{"compound": "rhombohedral Mn3TeCl4", "space_group": "R-3m", "method": "r²SCAN+U+rVV10", "volume [Å³/atom]": 23.6}
{"compound": "orthorhombic NdHO", "space_group": "Pnma", "method": "HSE06", "remark": "4f levels left out", "calculated least direct gap [eV]": 4.17}
{"compound": "monoclinic TiVSe4", "space_group": "P2/m", "method": "r2SCAN", "calculated band gap [eV]": 0.00}
{"compound": "As2S", "space_group": "C2/c", "method": "r2SCAN", "formation energy [eV/atom]": -0.04}
{"compound": "trigonal SrCa2P2", "space_group": "P-3m1", "method": "HSE06", "calculated band gap [eV]": 2.32}
{"compound": "orthorhombic La2NCl3", "space_group": "Ibam", "method": "PBE", "density [g/cm³]": 4.39, "cohesive energy [eV/atom]": 5.25}
{"compound": "trigonal Cs2SnSb2S6", "space_group": "P-3", "method": "HSE06", "calculated band gap [eV]": 1.99}
{"compound": "monoclinic Zr3Te2S2Cl4", "space_group": "P2", "method": "HSEsol", "calculated least direct gap [eV]": 0.74, "density [g/cm³]": 3.89, "energy above competing phases [meV/atom]": 40}
{"compound": "C4H10O3Se3", "space_group": "P1", "method": "r²SCAN+D3", "volume [Å³/atom]": 12.0}
{"compound": "tetragonal CaPt2Cd", "space_group": "I4/mmm", "method": "r2SCAN", "density [g/cm³]": 12.21, "energy above competing phases [meV/atom]": 155, "cohesive energy [eV/atom]": 4.28, "states at Fermi level [per eV per atom]": 0.25}
{"compound": "cubic K2TlBi", "space_group": "Fm-3m", "method": "HSE06 with spin-orbit coupling", "calculated band gap [eV]": 0.00}
{"compound": "Li2SiTeO6", "space_group": "C2", "method": "r2SCAN", "magnetic moment [μB/atom]": 0.00}